Computed values

Compound & Symmetry & Method & Density of states within about 0.2 eV of the Fermi level [states/eV per atom] \\
\hline
scandium hafnium hydride (ScHfH$_4$) & R-3m, #166 & PBE & 0.220 \\
ThCr2Si2-type BaPd$_2$As$_2$ & - & r²SCAN & 0.436 \\